{"compound": "[Ga(H2O)6]³⁺(aq) + I⁻(aq) ⇌ [GaI(H2O)5]²⁺(aq) + H2O", "method": "ωB97M-V/SMD//B3LYP-D4 with no outer waters", "remark": "this method missed its lab check; the method's mean absolute error on like measurements is 8.1 log units", "log10 of the stability constant at 25 °C": 4.6, "standard Gibbs free energy change for the reaction at 25 °C [kJ mol⁻¹]": -26.3}
{"compound": "gas-phase reaction Bi(nPr)Cl2 → BiCl2 + nPr", "method": "PBE0-D3(BJ)", "remark": "not checked against measurements", "bond strength as the dissociation enthalpy at T = 298 K [kJ mol⁻¹]": 197.7, "reaction entropy at a temperature of 298 K and a pressure of 1 bar [J/(mol K)]": 185}
{"compound": "amorphous InGaZnO_x (In/Ga/Zn molar ratio 3/2/1)", "system": "O atom (bonded to 3 In; 2.83 Å from the defect) at an O vacancy holding one H (charge +1; as H on metal; the missing O was bonded to 3 In and 1 Ga; nearest metals Ga at 2.1 Å, In at 2.2 Å, In at 2.3 Å, In at 2.6 Å and Zn at 3.6 Å)", "method": "r2SCAN", "remark": "not checked against measurements; a learned potential made the glass; without the cell's charged background, about 0.2 eV higher per unit of positive charge; with the core hole its sign may differ", "O 1s BE shift (initial state only) vs. mean O BE of the defect-free film [eV]": 0.04, "initial-state O 1s core-level binding energy shift relative to the same atom in the defect-free structure [eV]": 0.18}
{"compound": "symmetric Σ19 [1-10] (116) tilt boundary of BCC niobium", "method": "r2SCAN", "remark": "not checked against measurements", "work of separation relative to the crystal's relaxed free surfaces [J/m^2]": 3.96, "bulk work of separation W_sep for the same planes as the GB [J/m^2]": 5.09}
{"compound": "gas-phase reaction SiH3(NiPr2) → SiH(NiPr2) + H2", "method": "r²SCAN-D4//PBE0-D3(BJ)", "remark": "the same calculation in ωB97M-V missed its lab check", "ΔH‡ (298 K), one step [kJ mol⁻¹]": 233.5}
{"compound": "gas-phase reaction Te(NEtMe)2 → TeH(NEtMe) + MeN=CHMe", "method": "r²SCAN-D4//PBE0-D3(BJ)", "remark": "not checked against measurements", "ΔH‡ (298 K), one step [kJ mol⁻¹]": 153.0}
{"compound": "loss of one H atom from adsorbed HCOOH to the Rh(111) surface, leaving COOH* and H*, at a chlorine precoverage of 6.0 atoms per nm²", "system": "1.01 nm² cell", "method": "harmonic transition-state theory on RPBE//rev-vdW-DF2", "remark": "the reactant is unbound in this method, so this means little", "200 °C forward rate constant, log10(k/s⁻¹)": 5.8, "300 °C forward rate constant, log10(k/s⁻¹)": 6.9, "400 °C forward rate constant, log10(k/s⁻¹)": 7.6}
{"compound": "gaseous MoCp(allyl)", "system": "name: (allyl)(cyclopentadienyl)molybdenum", "method": "B2GP-PLYP-D3(BJ)//ωB97X-D3(BJ)", "remark": "not checked against measurements; a ground state's spin is unsure; spin-contaminated", "vertical electron affinity [eV]": 0.57}